β-Ga2O3, Li_i migration, +1 charge state | HSE06 hybrid DFT (remark: this method missed its lab check) | E_mig for diffusion along [0 1 0]: 0.35 eV
tetragonal BCr2(110), outermost layer Cr, subsurface 2 B | r2SCAN meta-GGA | E_vac − E_F: 3.67 eV [expt.: BCr2 (phase not stated): work function = 2.58 eV (298 K)]
BaHI3O9 (P21/c, no. 14), substitutional K on the Ba site | r²SCAN with HSE06 band edges | number of unpaired spins in charge state +1: 0.00 | number of unpaired spins in charge state 0: 1 | number of unpaired spins in charge state -1: 0.00
AuAlTe (C2/m) | r²SCAN+rVV10 | monolayer E_vac − E_VBM: 4.52 eV | monolayer electron affinity χ: 3.78 eV | geometric thickness of one layer (without vdW radii): 4.53 angstrom | interlayer d-spacing of the bulk: 6.01 angstrom | closest atomic contact between neighboring layers: 3.64 angstrom
BaO6PbSi2 (Cmcm, no. 63), neutral Pb vacancy defect, Pb-rich conditions | r2SCAN meta-GGA | unrelaxed defect formation energy: 7.10 eV | net moment change: 2 Bohr magnetons
GaInO4Zn (P2/m, no. 10), substitutional Sn on the In site adjacent to substitutional N on the O site, ordered arrangement of the alloy atoms | HSE06 hybrid DFT (remark: shallow levels aren't counted) | lowest stable q: 0 e
PdAuIn2 (P-3m1), (10-11) surface, ending in In over Au | r2SCAN meta-GGA | E_vac − E_F: 4.06 eV
GaN, interstitial H atom adjacent to substitutional C on the Ga site | r2SCAN meta-GGA | association energy for (C_Ga-H_i)^{+2} formed from C_Ga^{+1} + H_i^{+1} (energy released on pairing): 1.70 eV | association energy for (C_Ga-H_i)^{0} formed from C_Ga^{+1} + H_i^{-1} (energy released on pairing): 2.86 eV
Te0.875Se0.125O3 (R-3c, no. 167), disordered solid solution | r2SCAN meta-GGA | mean Te–O NN distance: 1.92 angstrom | mean Se–O NN distance: 1.82 angstrom
Cu2HgSeSiTe3 (Cm, no. 8), substitutional Cr on the Cu site, at the chemical potential limit most favorable to the defect | r²SCAN+rVV10 with HSE06 band edges (remark: further charges may be stable) | formation energy in the +1 charge state with the Fermi level at the valence band maximum: 1.17 eV | formation energy in the 0 charge state with the Fermi level at the valence band maximum: 1.64 eV
Ag2BaS4Sn(010) (I222, no. 23), outermost layer 2 S, subsurface BaAg2Sn | r2SCAN meta-GGA | direction-averaged surface stress (tensile positive): 0.7 N/m
K2NaO3Tl(001) (P21/c, no. 14), outermost layer 2 O, subsurface NaTl | r2SCAN meta-GGA | vertical relaxation of surface oxygen (negative towards the centre of the slab): -0.94 angstrom
anti-Ruddlesden-Popper Ca4OSb2, Ca vacancy defect, Wyckoff position 4c at (0, 0.5, 0) | r²SCAN+rVV10 with HSE06 band edges | (0/-1) defect level above the top of the valence band: 0.01 eV | (0/-1) defect level below the bottom of the conduction band: 1.53 eV | (-1/-2) defect level above the top of the valence band: 0.05 eV | (-1/-2) defect level below the bottom of the conduction band: 1.49 eV
Ca2Ge (Pnma, no. 62), substitutional B on the Ge site | r²SCAN with HSE06 band edges | number of unpaired spins in charge state 0: 1 | number of unpaired spins in charge state -1: 0.00
BaCl6Pt (C2/c, no. 15), substitutional K on the Ba site, μ_i fixed by the host's decomposition phases | r²SCAN+rVV10 with HSE06 band edges (remark: further charges may be stable) | formation energy in the 0 charge state with the Fermi level at the valence band maximum: 1.62 eV | formation energy in the -1 charge state with the Fermi level at the valence band maximum: 2.60 eV
AlLa3NiS7(11-20) (P63, no. 173), outermost layer La, subsurface La | r2SCAN meta-GGA | surface energy γ: 0.80 J m⁻²